Formula  Case  Method  Remark  ⁷¹Ga quadrupole coupling constant (C_Q) [MHz]
a-InGaZnO4 obtained at a quenching rate of 3 K ps⁻¹  Ga atom (bonded to 4 O; 2.90 Å from the defect) at an O vacancy holding one H (charge -1; as H on metal; the missing O was bonded to 2 In, 1 Ga and 1 Zn; nearest metals Zn at 1.7 Å, Ga at 1.7 Å, In at 2.0 Å, In at 2.3 Å and Zn at 3.2 Å)  LAK on r2SCAN geometries  such values missed their lab check; a learned potential made the glass; it may ionize in a larger cell; metals trap two of the electrons, and in HSE06 such forms are almost never as stable as charge +1  -18.6